According to HSE06, O vacancy with added S near the amorphous Al2O3/amorphous InGaZnO4 interface (1.2 Å into the amorphous Al2O3 from interface 1) (remark: one site in one model; shallow levels aren't counted) has a stable charge state at the VBM of amorphous InGaZnO4 of 2 e and a q(E_F = E_CBM), a-InGaZnO4 of 0.00 e.
At the HISS level, an O vacancy with added H and F near the a-SiO2/a-InGaZnO4 interface (model 2) (1.7 Å into the amorphous SiO2 from interface 1) (remark: one site in one model; shallow levels aren't counted; the defect moves or rebonds away from this site) shows a stable charge state at the VBM of amorphous InGaZnO4 of 2 e and a q(E_F = E_CBM), a-InGaZnO4 of 0.00 e.